r²SCAN gives MgTeO4 in I-4 an average volume per atom of 21.7 A^3/atom. HISS gives SnPb3 in R3m an average volume per atom of 39.1 A^3/atom. r²SCAN predicts that orthorhombic Pt<sub>2</sub>RhZn in #65 ((001) in-plane biaxial strain of -3%) has an average volume per atom of 13.9 A^3/atom. optPBE-vdW predicts that tetragonal AlScZr<sub>2</sub> in #123 has an average volume per atom of 21.1 A^3/atom. r²SCAN predicts that cubic AgCu in #221 has an average volume per atom of 14.4 A^3/atom. r²SCAN predicts that tetragonal AsBiCa<sub>4</sub>O in #107 has an average volume per atom of 24.8 A^3/atom. HSE06 gives TaPd2Al in P4/mmm an average volume per atom of 15.0 A^3/atom. MACE-MPA-0 (machine-learned potential) predicts that YGaN2 in I-42d has an average volume per atom of 13.9 A^3/atom.